DFT results

When the (010) surface of Ti3MoN2 (Imm2) (6.2 Å film) is calculated with GGA-PBEsol, the surface energy is 2.13 J/m2.
We ran MEAM (force field) on hexagonal close-packed Y (10-11) (d_slab = 10.9 Å) and found that its surface energy is 1.74 J/m2.
We ran GGA-PBE on ordered Cd0.75Zn0.25O (010) (C2/m) (d_slab = 4.9 Å) and found that its surface energy is 0.94 J/m2.
When SnCu2Ag (100) (Pmn2_1) (d_slab = 6.7 Å) is calculated with PET-OMAD-S (machine-learned potential), the surface energy is 0.91 J/m2.